According to r2SCAN and r2SCAN+rVV10, Ca(NH3)(H5BN)2 (P21/c) has a maximum polar-mode LO frequency ωLO of 3544 cm-1.